{"compound": "HfSn3O8 (hafnium tin oxide)", "space_group": "#47", "method": "r²SCAN", "enthalpy of formation [eV per atom]": -2.34}